First-principles data

We ran PBEsol (partly with r2SCAN force constants) + T-matrix on S on C's site in C in Fd-3m (charge +2) (remark: not checked against measurements; from a small supercell, whose images affect the defect strongly) and found that its f$_{res}$,min from the phonon scattering phase shifts, sharp or broad resonance is 14 THz.

When an ordered monolayer of the carboxylic acid C19H38O2 (R-COOH → RCOO* + ½ H2, R = octadecyl) on uncoated TiN(100) substrate (Γ = 3.74 molecules nm⁻², 1/cell) is calculated with optB88-vdW on rev-vdW-DF2 geometries (remark: this kind of calculation missed its lab check; such changes were mostly too negative; noisy by about 0.05 eV), the work function shift relative to the uncoated surface is 0.18 eV.

When the band of the N-C stretch of CH2 bonded to C and N (mixed with the N-C stretch of CH3 bonded to N; the highest in wavenumber of 3 such; 3 modes per cell) at the reacting site after the step Hf(NEtMe)4 → Hf(NEtMe)3* + NEtMe* on siloxane-terminated α-quartz SiO$_2$(0001) (cell covering 1.4 square nanometres) is calculated with r2SCAN+rVV10 (remark: such values missed their lab check in r2SCAN+rVV10; the product may have lower forms), the harmonic wavenumber of the lowest mode in the band is 1175 cm^-1 and the ν̃_harm of the band's highest-wavenumber component is 1185 cm^-1.

When the band of the wag of NH2 bonded to Si (4 modes per cell) on Si(100)-(2×1) with 0.5 ML NH$_2$ and 0.5 ML H (one of each on every dimer, NH$_2$ all on one side of the row) (cell covering 1.2 square nanometres) is calculated with PBEsol (remark: not checked against measurements), the surface-normal component of the infrared intensity per cell is 190 km/mol.